First-principles data

Q: What does r2SCAN give for manganese replacing germanium (Mn_Ge) in scheelite zirconium germanate (25% Mn substitution)?
A: The total spin magnetic moment of the cell is 3 μ_B and the maximum local spin moment is 2.522 μ_B.

Q: What does PBEsol+U give for Cr substituting for Sc in delafossite ScCuO2 (space group R-3m) (1 in 7)?
A: The total spin magnetic moment of the cell is 3 μ_B and the maximum local spin moment is 2.628 μ_B.

Q: What does r2SCAN+D4 give for a neutral In vacancy (site 3 of 3) in InAlN2 (space group Cm) (32-atom cell)?
A: The total spin magnetic moment of the cell is 3 μ_B and the maximum local spin moment is 0.648 μ_B.

Task: estimate the r2SCAN result for a neutral nitrogen monovacancy (V_N) in K2CuPbN6O12 (space group Fmmm, #69) (44-atom supercell).
Answer: total spin magnetic moment of the cell 3 μ_B